First-principles data

| formula | case | functional | remark | result |
|---|---|---|---|---|
| InGaZnO4 (amorphous, 6.9 surface OH per nm²) | surface Zn atom (bonded to 4 O; 1.1 Å below the adsorbate-free surface's top heavy atom) beside intact adsorbed WF6, coverage 0.86 × 10¹⁴ cm⁻² | PBEsol ΔSCF on r²SCAN+rVV10 geometries | its lab check passed, but had no case like this; one small patch, and a learned potential made the glass; the surface is metastable, as it has a lower form; its calibration, in a metal, may not carry over; a bond of the surface opens | Zn 2p3/2 core-level binding energy (CLBE, from the surface's pre-adsorption vacuum level, aligned to one measured peak) 1026.76 eV |
| polar orthorhombic (Pca21) HfO2 with Sr on 6.25% of the cation sites and compensating vacancies on 3.12% of the O sites, with the dopants filling adjacent cation planes in turn, normal to the polar phase's b axis | stress-free, Hf30Sr2O62 cell, uniform polarization reversal through the tetragonal structure | r²SCAN+rVV10 | not checked against measurements; the tetragonal structure is no minimum here, so the path may pass by others | polarisation switching barrier 100.2 meV per formula unit; E_reversed − E_initial (dopants fixed in place) 47.3 meV per formula unit; spontaneous polarisation along c, taken as half the switched charge 43.6 μC cm⁻² |